Simulation summary

Li₃Mn₂O₅ (space group No. 2) by r2SCAN+U -> me* (DOS) 3.7 m_e, effective DOS Nc (T = 300 K) 1.8e+20 per cm³, CB1–CB2 separation within the CBM spin channel 0.10 eV, hole eff. mass 13 m_e, m*_DOS,h 9.7 m_e, NV (300 K) 7.6e+20 per cm³
SrCaAuBi (space group No. 216) by r2SCAN+rVV10 -> me* (DOS) 1.4 m_e, effective DOS Nc (T = 300 K) 4.3e+19 per cm³, E_CB2 − E_CB1 0.20 eV, hole eff. mass 0.15 m_e, m*_DOS,h 0.65 m_e, NV (300 K) 1.3e+19 per cm³
RbKCaCl4 (space group I4mm) by r2SCAN+rVV10 -> me* (DOS) 0.47 m_e, effective DOS Nc (T = 300 K) 8e+18 per cm³, E_CB2 − E_CB1 0.35 eV, hole eff. mass 3.9 m_e, m*_DOS,h 5.8 m_e, NV (300 K) 3.5e+20 per cm³
BaZrMoN₄ (space group No. 11) by r2SCAN -> me* (DOS) 1.7 m_e, effective DOS Nc (T = 300 K) 5.6e+19 per cm³, E_CB2 − E_CB1 0.29 eV, hole eff. mass 1.7 m_e, m*_DOS,h 4.1 m_e, NV (300 K) 2.1e+20 per cm³
Tl₃Hg₂Cl₇ (space group No. 139) by r2SCAN+rVV10 -> me* (DOS) 0.85 m_e, effective DOS Nc (T = 300 K) 2e+19 per cm³, E_CB2 − E_CB1 1.47 eV, hole eff. mass 1.5 m_e, m*_DOS,h 5.0 m_e, NV (300 K) 2.8e+20 per cm³
FrCrMo₂O₈ (space group No. 164) by r2SCAN+U -> me* (DOS) 3.0 m_e, effective DOS Nc (T = 300 K) 1.3e+20 per cm³, CB1–CB2 separation within the CBM spin channel 0.01 eV, hole eff. mass 4.8 m_e, m*_DOS,h 8.2 m_e, NV (300 K) 5.9e+20 per cm³
RbBeScS₃ (space group No. 63) by r2SCAN -> me* (DOS) 1.7 m_e, effective DOS Nc (T = 300 K) 5.5e+19 per cm³, E_CB2 − E_CB1 0.16 eV, hole eff. mass 0.72 m_e, m*_DOS,h 1.5 m_e, NV (300 K) 4.5e+19 per cm³
CoOs(NH₃)₆(SCN)₆ (space group No. 2) by r2SCAN+rVV10 -> me* (DOS) 8.7 m_e, effective DOS Nc (T = 300 K) 6.4e+20 per cm³, CB1–CB2 separation within the CBM spin channel 1.66 eV, opposite-spin CB edge relative to the overall CB minimum 1.68 eV, hole eff. mass 41 m_e, m*_DOS,h 9.5 m_e
C₁₇H₁₄O₄ (space group No. 2) by r2SCAN+rVV10 -> me* (DOS) 3.9 m_e, effective DOS Nc (T = 300 K) 1.9e+20 per cm³, E_CB2 − E_CB1 0.06 eV, hole eff. mass 35 m_e, m*_DOS,h 14 m_e, NV (300 K) 1.3e+21 per cm³
LiPbGdSe₃ (space group No. 12) by r2SCAN+rVV10 -> me* (DOS) 0.41 m_e, effective DOS Nc (T = 300 K) 6.6e+18 per cm³, CB1–CB2 separation within the CBM spin channel 0.23 eV, hole eff. mass 0.52 m_e, m*_DOS,h 0.72 m_e, NV (300 K) 1.5e+19 per cm³
C21H16NOP (space group P-1) by r2SCAN+rVV10 -> me* (DOS) 11 m_e, effective DOS Nc (T = 300 K) 9.2e+20 per cm³, E_CB2 − E_CB1 0.08 eV, hole eff. mass 9.7 m_e, m*_DOS,h 7.2 m_e, NV (300 K) 4.8e+20 per cm³
RbTl₃Ce₂S₆ (space group No. 12) by r2SCAN+rVV10 -> me* (DOS) 24 m_e, effective DOS Nc (T = 300 K) 3e+21 per cm³, E_CB2 − E_CB1 0.00 eV, hole eff. mass 3.2 m_e, m*_DOS,h 4.0 m_e, NV (300 K) 2e+20 per cm³
Rb2HgBe2Br6 (space group P-1) by r2SCAN+rVV10 -> me* (DOS) 3.4 m_e, effective DOS Nc (T = 300 K) 1.6e+20 per cm³, E_CB2 − E_CB1 0.28 eV, hole eff. mass 4.1 m_e, m*_DOS,h 4.0 m_e, NV (300 K) 2e+20 per cm³
AlAsO₃ (aluminium arsenite) (space group No. 148) by r2SCAN+rVV10 -> me* (DOS) 5.1 m_e, effective DOS Nc (T = 300 K) 2.9e+20 per cm³, E_CB2 − E_CB1 0.55 eV, hole eff. mass 1.2 m_e, m*_DOS,h 1.2 m_e, NV (300 K) 3.5e+19 per cm³
Mn₂PdO₆ (space group No. 162) by r2SCAN+U+rVV10 -> me* (DOS) 4.0 m_e, effective DOS Nc (T = 300 K) 2e+20 per cm³, CB1–CB2 separation within the CBM spin channel 0.00 eV, hole eff. mass 1.8 m_e, m*_DOS,h 4.4 m_e, NV (300 K) 2.3e+20 per cm³
ZnNiGe₂O₆ (space group No. 14) by r2SCAN+U -> me* (DOS) 0.33 m_e, effective DOS Nc (T = 300 K) 4.7e+18 per cm³, CB1–CB2 separation within the CBM spin channel 1.60 eV, hole eff. mass 4.0 m_e, m*_DOS,h 5.8 m_e, NV (300 K) 3.5e+20 per cm³
CuGa2AsSe2 (space group Cmc21) by r2SCAN -> me* (DOS) 0.081 m_e, effective DOS Nc (T = 300 K) 5.8e+17 per cm³, E_CB2 − E_CB1 0.49 eV, hole eff. mass 0.85 m_e, m*_DOS,h 2.4 m_e, NV (300 K) 9.4e+19 per cm³
MoO₃ (molybdic anhydride) (space group No. 33) by r2SCAN -> me* (DOS) 1.3 m_e, effective DOS Nc (T = 300 K) 3.9e+19 per cm³, E_CB2 − E_CB1 0.00 eV, hole eff. mass 3.3 m_e, m*_DOS,h 6.8 m_e, NV (300 K) 4.4e+20 per cm³
alluaudite Na₂MnFe₂(PO₄)₃ by r2SCAN+U -> me* (DOS) 14 m_e, effective DOS Nc (T = 300 K) 1.3e+21 per cm³, CB1–CB2 separation within the CBM spin channel 0.01 eV, hole eff. mass 11 m_e, m*_DOS,h 12 m_e, NV (300 K) 1e+21 per cm³
Ca2SbF (space group Cmce) by r2SCAN+rVV10 -> me* (DOS) 1.5 m_e, effective DOS Nc (T = 300 K) 4.4e+19 per cm³, E_CB2 − E_CB1 0.16 eV, hole eff. mass 0.39 m_e, m*_DOS,h 0.42 m_e, NV (300 K) 6.9e+18 per cm³
Rb₄VF₆ (space group No. 167) by r2SCAN+U -> me* (DOS) 0.55 m_e, effective DOS Nc (T = 300 K) 1e+19 per cm³, CB1–CB2 separation within the CBM spin channel 1.31 eV, m*_DOS,h 41 m_e, NV (300 K) 6.7e+21 per cm³, separation of the two highest valence bands in the VBM spin channel 0.00 eV
CsTlTiCl₆ (space group No. 149) by r2SCAN+rVV10 -> me* (DOS) 20 m_e, effective DOS Nc (T = 300 K) 2.2e+21 per cm³, E_CB2 − E_CB1 0.00 eV, hole eff. mass 6.2 m_e, m*_DOS,h 6.7 m_e, NV (300 K) 4.4e+20 per cm³
Bi₃O₂(AsO₄)₂ (space group No. 2) by r2SCAN -> me* (DOS) 3.9 m_e, effective DOS Nc (T = 300 K) 1.9e+20 per cm³, CB1–CB2 separation within the CBM spin channel 0.09 eV, hole eff. mass 12 m_e, m*_DOS,h 10 m_e, NV (300 K) 8.2e+20 per cm³
MnSeO₄ (manganese(II) selenate) (space group No. 62) by r2SCAN+U -> me* (DOS) 0.51 m_e, effective DOS Nc (T = 300 K) 9.2e+18 per cm³, CB1–CB2 separation within the CBM spin channel 1.35 eV, hole eff. mass 5.7 m_e, m*_DOS,h 4.0 m_e, NV (300 K) 2e+20 per cm³
KCaNpCl₆ (space group No. 163) by r2SCAN+rVV10 -> me* (DOS) 21 m_e, effective DOS Nc (T = 300 K) 2.4e+21 per cm³, CB1–CB2 separation within the CBM spin channel 0.00 eV, m*_DOS,h 21 m_e, NV (300 K) 2.5e+21 per cm³, separation of the two highest valence bands in the VBM spin channel 0.00 eV
C₁₄H₁₆B₂F₄N₄ (space group No. 14) by r2SCAN+rVV10 -> me* (DOS) 3.7 m_e, effective DOS Nc (T = 300 K) 1.8e+20 per cm³, E_CB2 − E_CB1 0.00 eV, hole eff. mass 7.9 m_e, m*_DOS,h 9.3 m_e, NV (300 K) 7.1e+20 per cm³
TlH₅P₂O₈ (space group No. 15) by r2SCAN -> me* (DOS) 1.7 m_e, effective DOS Nc (T = 300 K) 5.5e+19 per cm³, E_CB2 − E_CB1 0.14 eV, hole eff. mass 7.6 m_e, m*_DOS,h 5.4 m_e, NV (300 K) 3.1e+20 per cm³
SrSi₂O₅ (space group No. 64) by r2SCAN -> me* (DOS) 0.45 m_e, effective DOS Nc (T = 300 K) 7.7e+18 per cm³, E_CB2 − E_CB1 0.55 eV, hole eff. mass 2.1 m_e, m*_DOS,h 4.0 m_e, NV (300 K) 2e+20 per cm³
LiAgF₄ (space group No. 15) by r2SCAN -> me* (DOS) 12 m_e, effective DOS Nc (T = 300 K) 1.1e+21 per cm³, E_CB2 − E_CB1 0.00 eV, hole eff. mass 3.1 m_e, m*_DOS,h 4.5 m_e, NV (300 K) 2.4e+20 per cm³
Ba₂CeNbO₆ (barium cerium niobate) (space group No. 87) by r2SCAN+U -> me* (DOS) 1.5 m_e, effective DOS Nc (T = 300 K) 4.4e+19 per cm³, CB1–CB2 separation within the CBM spin channel 0.22 eV, opposite-spin CB edge relative to the overall CB minimum 0.06 eV, m*_DOS,h 34 m_e, NV (300 K) 4.9e+21 per cm³
triclinic Ca₂P₂O₇·2H₂O by r2SCAN -> me* (DOS) 0.54 m_e, effective DOS Nc (T = 300 K) 1e+19 per cm³, E_CB2 − E_CB1 1.26 eV, hole eff. mass 10 m_e, m*_DOS,h 14 m_e, NV (300 K) 1.3e+21 per cm³
BaBe₂Cl₆ (space group No. 15) by r2SCAN+rVV10 -> me* (DOS) 3.0 m_e, effective DOS Nc (T = 300 K) 1.3e+20 per cm³, E_CB2 − E_CB1 0.17 eV, hole eff. mass 3.0 m_e, m*_DOS,h 4.1 m_e, NV (300 K) 2.1e+20 per cm³